DFT results

We ran PBEsol on HSE06 geometries on a nitrogen monovacancy paired with a boron antisite on the nitrogen site (VN–BN) in h-BN (at the measured lattice, charge 0, spin 1/2, about Cs symmetry, nucleus: B with 1 N at 1.49 Å and 1 B at 1.63 Å, 1.63 Å from the atom with the most spin) and found that its isotropic ¹¹B hyperfine coupling a is 11.1 MHz, its axial ¹¹B hyperfine coupling b (A∥ = a + 2b) is 11.9 MHz and its net spin on the atom (in its Voronoi cell) is 0.216 electrons.